Computed values

Calculations on Ga₄TeSeS₂ [Fmm2] (uniaxial [001] strain of -1%) with r2SCAN yield a d$_{max}$ from S to its first coordination shell of 2.305 Å and an average transverse strain of 0.152 %.
Calculations on HfSnS4 [Cmmm] with PBEsol yield a d$_{max}$ from S to its first coordination shell of 2.634 Å.